gas-phase dissociation WOCl4(NCMe) → WOCl4 + MeCN, NCMe: acetonitrile by PBE0-D3(BJ)//ωB97X-D3(BJ) (remark: not checked against measurements) → bond dissociation energy at 0 K 0.68 eV
4H-silicon carbide in P6_3mc, point defect Pt(i), in the lowest form on its migration path by r²SCAN (remark: a rival form or path lies close; not checked against measurements) → relaxation volume (charge +2, Fermi level at the valence band top) 23.9 Å³, relaxation volume (charge +2, Fermi level at the conduction band bottom) 24.6 Å³
the aqueous cleavage of the Si-Si bond of Si(SiH3)F2-SiH3 (a cluster model of silicon) by HF, 2 further explicit waters, etchant at 1 mol/L, associative path by DLPNO-CCSD(T)/CBS//B3LYP-D4 plus ωB97M-V/SMD solvation (remark: this method missed its lab check) → Gibbs energy of the reactant complex relative to the separated reactants (25 °C) 30.2 kJ/mol, Gibbs energy of the first transition state relative to the separated reactants (Si-F forms and H transfer, 25 °C) 43.3 kJ/mol, Gibbs energy of the intermediate relative to the separated reactants (adduct, 25 °C) 41.5 kJ/mol, Gibbs energy of the second transition state relative to the separated reactants (Si-Si breaks and H transfer, 25 °C) 105.2 kJ/mol, Gibbs energy of the product complex relative to the separated reactants (25 °C) -96.5 kJ/mol
reaction AuCl2(g) + e⁻ → AuCl⁻(g) + Cl(g) by ωB97M-V//ωB97X-D3(BJ) (remark: not checked against measurements) → thermochemical threshold energy at 0 K 0.33 eV
the first transition state in the aqueous cleavage of the Ti-N bond of Ti(NH2)3-NHTi(NH2)3 (a cluster model of a nitrogen-rich nitride of Ti) by H3PO4, 3 further explicit waters, etchant at 1 mol/L, a path on which the metal first binds the new group; at this point: Ti-O forms by B3LYP-D4/C-PCM → Ti-N distance (bond to the leaving group) 2.051 Å, magnitude of the imaginary frequency 77 cm-1, Ti-O distance (forming bond) 3.304 Å, angle between the forming bond and the bond to the leaving group 62 degrees
gaseous Mo(O)H, name: hydridooxomolybdenum by B2GP-PLYP-D3(BJ)//ωB97X-D3(BJ) (remark: not checked against measurements) → vertical ionization energy 7.98 eV, adiabatic ionization energy 7.78 eV
gas-phase reaction WCl5(NCO) → WCl5 + NCO by a collision-limit estimate on ωB97M-V//PBE0-D3(BJ) (remark: not checked against measurements; spin-orbit coupling is treated only roughly) → log10 of an upper bound on the high-pressure rate constant in s⁻¹ (200 °C) -5.0, log10 of an upper bound on the high-pressure rate constant in s⁻¹ (300 °C) -0.8, log10 of an upper bound on the high-pressure rate constant in s⁻¹ (400 °C) 2.1
Pt-doped W(110) (one substitutional Pt in the topmost layer) by BEEF-vdW on rescaled rev-vdW-DF2 geometries (remark: the same calculation in rev-vdW-DF2 missed its lab check on pure metals) → substitution energy (Pt taken from solid Pt, W returned to solid W) -0.83 eV, segregation energy (from the like site 4.4 Å deep, negative if this site is favored) -1.78 eV
bare amorphous InGaZnO4 substrate, surface Zn atom (bonded to 3 O, and to Cl of the adsorbate; 1.5 Å below the adsorbate-free surface's top heavy atom) beside reacted Cl2 (split into Cl (on Zn) and Cl (on O and Zn)), coverage 0.86 per nm² by HSE06 ΔSCF on r²SCAN+rVV10 geometries (remark: its lab check passed, but had no case like this; one small patch, and a learned potential made the glass; other products may be lower) → core-level Zn 2p3/2 binding-energy shift (relative to the substrate's own line) 0.31 eV
O on S's site beside O on S's site across the layer in free-standing monolayer 2H-MoS2 by r²SCAN+rVV10 (remark: not checked against measurements) → formation energy when neutral (from O2 gas and α-S) -2.84 eV
cleavage of the Si–N bond in the silicon nitride model cluster Si(OH)3-N(SiH3)2 by aqueous HF2⁻ in the presence of NH4⁺, 3 further explicit waters, etchant at 1 mol/L, its parts already together, associative path by LC-ωPBE-D3(BJ)/SMD//B3LYP-D4 (remark: this method missed its lab check) → Gibbs energy of the reactant complex relative to the separated reactants (25 °C) 24.2 kJ/mol, Gibbs energy of the first transition state relative to the separated reactants (Si-F forms and H transfer, 25 °C) 57.2 kJ/mol, Gibbs energy of the first intermediate relative to the separated reactants (adduct, 25 °C) 40.1 kJ/mol, Gibbs energy of the second transition state relative to the separated reactants (H transfer, 25 °C) 72.3 kJ/mol, Gibbs energy of the second intermediate relative to the separated reactants (adduct, 25 °C) 31.5 kJ/mol, Gibbs energy of the third transition state relative to the separated reactants (Si-N breaks, 25 °C) 33.8 kJ/mol
AlB2-type tantalum diboride in P6/mmm by r²SCAN + Boltzmann transport (remark: this method missed its lab check) → phonon-limited resistivity at 373 K (along a) 15.5 μΩ cm, phonon-limited resistivity at 373 K (along c) 15.1 μΩ cm, phonon-limited resistivity at 373 K (averaged over directions) 15.4 μΩ cm
one Na atom on free-standing monolayer h-BN with a single B vacancy, at 4% biaxial tension by HSE06+rVV10 on r²SCAN+rVV10 geometries (remark: the same calculation in r2SCAN+rVV10 missed its lab check) → binding energy (at its deepest site, against the free atom, positive if bound) 3.86 eV, energy relative to the free atom (at the transition state for passing through) -1.58 eV, energy relative to an adatom on the pristine sheet (at its deepest site) -3.72 eV, energy relative to an adatom on the pristine sheet (at the transition state for passing through) -1.44 eV
amorphous SiO2 with 4.1 OH per nm², reaction CHO2* + H2O → HCOOH + OH* at a full inhibitor layer of HCOOH (bound by HCOOH + OH* → CHO2* + H2O; 4.1 per nm²), 1.45 nm² cell by r²SCAN+rVV10 (remark: one patch of a glass that a learned potential made; the reference surface relaxed to a lower form; the slab has a lower form) → length of the new O-Si bond in the product 1.59 Å
the gas-phase abstraction Rh(acac)(cod) + OH → Rh(cyclo[CH2CH2CHCHCH2CHCHCH])(acac) + H2O, acac: acetylacetonate, cod: 1,5-cyclooctadiene by ωB97M-V//ωB97X-D3(BJ) (remark: this method missed its lab check on transition metals' reaction enthalpies) → reaction enthalpy at 298 K -120.4 kJ/mol, Gibbs energy of reaction at 100 °C and 1 bar -129.0 kJ/mol, Gibbs energy of reaction at 200 °C and 1 bar -131.3 kJ/mol, Gibbs energy of reaction at 300 °C and 1 bar -133.7 kJ/mol, Gibbs energy of reaction at 400 °C and 1 bar -136.1 kJ/mol
one Pd atom on a perfect, vacancy-free 1T-SnS2 ML sheet (freestanding), at the transition state for passing through by r²SCAN+rVV10 → deformation energy of the sheet 2.47 eV
zinc oxide, (Si(Zn) + Mg(Zn)) complex, charge +2, atom: Si with 4 O at 1.66 to 1.67 Å, part of the defect by r²SCAN ΔSCF (remark: such values missed their lab check; the frozen core may make Si's shifts 10 to 20% too large) → core-level Si 2p binding-energy shift (relative to Si on Zn's site at charge +2) 0.03 eV, initial-state part of the Si 2p shift (relative to Si on Zn's site at charge +2) 0.01 eV, final-state (screening) part of the Si 2p shift (relative to Si on Zn's site at charge +2) 0.02 eV
gas-phase dissociative ionization e⁻ + Se(NMe2) → Se⁺ + NMe2 + 2 e⁻ by ωB97M-V//ωB97X-D3(BJ) (remark: not checked against measurements) → thermochemical threshold energy at 0 K 12.16 eV
a-Al2O3 (7.2 F/nm²), surface Al atom (bonded to F and 3 O, and to Cl of the adsorbate; 3.5 Å below the adsorbate-free surface's top heavy atom) beside intact adsorbed TaCl5, coverage 0.90 per nm² by r²SCAN ΔSCF on r²SCAN+rVV10 geometries (remark: its lab check passed, but had no case like this; one small patch, and a learned potential made the glass; the surface is metastable, as it has a lower form; its calibration, in a metal, may not carry over; a bond of the surface opens) → core-level Al 2p3/2 binding energy (from the vacuum level of the adsorbate-free surface, calibrated to one measured line) 81.45 eV
rock salt-type Al0.67Sc0.33N:B (2.08% of cations), stress-free, one quasi-random Al31Sc16BN48 cell by HSE06 on r²SCAN+rVV10 geometries (remark: not checked against measurements) → highest filled level relative to the wurtzite phase's (aligned at the anions) 0.83 eV, lowest empty level relative to the wurtzite phase's (aligned at the anions) -0.63 eV
rock salt tantalum carbide in Fm-3m, r2SCAN structure by r²SCAN → product ρλ of resistivity and mean free path (constant mean free path) 6.99 ×10⁻¹⁶ Ω m²
the reaction cymene* + O* → cyclo[C(CH(CH3)2)CHCHC(CH2)CHCH]* + OH* on Ru(0001), cymene: p-cymene by RPBE//rev-vdW-DF2 (remark: not checked against measurements) → reaction energy (each species adsorbed separately) 0.16 eV
amorphous In-Ga-Zn-O (In:Ga:Zn = 10:1:1), In atom (bonded to 6 O; 2.89 Å from the defect) at interstitial H (charge +1; as a hydroxyl; nearest metals In at 2.5 Å, In at 2.6 Å, In at 2.6 Å, In at 2.9 Å and In at 3.1 Å) by HSE06 on r²SCAN geometries (remark: such values missed their lab check, which had only other elements; a learned potential made the glass) → quadrupole coupling C_Q of ¹¹⁵In 329 MHz
monoclinic ordered Sc0.125Al0.875N in Cm, point defect Ru(Sc), an ordered alloy, with the pure elements as reservoirs by r²SCAN with HSE06 band edges (remark: not checked against measurements) → formation energy with Fermi level in mid gap 6.07 eV, most stable charge with Fermi level in mid gap 1 e
gallium arsenide, (V(As) + N(As)) complex, charge 0, spin 1/2, about C1 symmetry, nucleus: As with 4 Ga at 2.43 to 2.56 Å, 2.56 Å from the atom with the most spin by HSE06 (remark: this charge is never the stable one; the isotropic part lacks core polarization; in a test radical the isotropic part was over 25% off the all-electron value) → isotropic ⁷⁵As hyperfine coupling a 167 MHz, axial ⁷⁵As hyperfine coupling b (A∥ = a + 2b) 21.3 MHz
loss of one H atom from adsorbed SiH2Br to the Mo(110) surface, leaving SiHBr* and H* by optB88-vdW//rev-vdW-DF2 (remark: not checked against measurements) → reaction energy (each species adsorbed separately) -0.43 eV
a-SiBCN (8 at.% H, Si28B24N54C8H10 supercell), reaction Si-C + HBr → Si-Br + H-C of one molecule with one Si-C bond, at one 1.89 Å bond picked for a low transition state and as typical, with the attacked Si bonded to 2 N and 2 C, and the leaving C to 1 B and 3 Si at angles of 81°, 103° and 115° to the bond, in the product by r²SCAN+rVV10 (remark: the glass is a bond-switching model; other bonds change too; the molecule splits at another bond first) → distance from the attacked Si to the leaving C 2.98 Å, distance from the attacked Si to the molecule's Br 2.41 Å, distance from the molecule's Br to the transferred H 4.55 Å, distance from the leaving C to the transferred H 1.11 Å
adsorbate-free GaN(10-10), reaction SiH4(g) → SiH3* + H* (dissociative adsorption; SiH3 goes to the N atom and H to the Ga atom) at two top atoms that surface each other across a trough (bare Ga and bare N), 1.32 nm² cell by ωB97M-V//r²SCAN+rVV10 (remark: not checked against measurements) → adsorption energy before reaction (negative if bound) -0.49 eV, reaction energy (from the separated reactants to the product) -1.93 eV
Cl-passivated Si(001)-(2×1) with rebonded SB step edges, reaction Ge2H6(g) + Cl* → GeH3* + GeH3Cl(g) (exchange with a surface group; the two bonds swap partners) at a surface Si atom that is rebonded to a step, 4.73 nm² cell by transition-state theory on RPBE//r²SCAN+rVV10 (remark: not checked against measurements) → log10 of the rate of crossing the barrier in s⁻¹ (from the gas at 1 Torr, per free site, 400 °C) -21.1, log10 of the rate of crossing the barrier in s⁻¹ (from the gas at 1 Torr, per free site, 600 °C) -15.8, log10 of the rate of crossing the barrier in s⁻¹ (from the gas at 1 Torr, per free site, 800 °C) -12.5, log10 of the rate of crossing the barrier in s⁻¹ (from the gas at 1 Torr, per free site, 1000 °C) -10.2
magnesium oxide, point defect P(O) by DD-RSH-CAM → distance from the P atom to its nearest neighbour, Mg (charge -1) 2.28 Å, displacement of the P atom from the lattice site (charge -1) 0.00 Å
monoclinic HfO2, space group P21/c, doped with lead (3.12% of cation sites) and containing 1.56% compensating oxygen vacancies, stress-free, one quasi-random Hf31PbO63 cell by r²SCAN+rVV10 (remark: not checked against measurements) → energy relative to the polar Pca21 phase -29.4 meV per formula unit
monoclinic zirconium dioxide, (N(O) + Al(Zr)) complex, charge +2, on the O site with 3 Zr at 2.05 to 2.16 Å, atom: Al with 4 O at 1.82 to 1.91 Å and 1 N at 1.90 Å, part of the defect by PBEsol ΔSCF on r²SCAN geometries (remark: such values missed their lab check, which had only other elements) → core-level Al 2p binding-energy shift (relative to Al on Zr's site at charge -1) 0.01 eV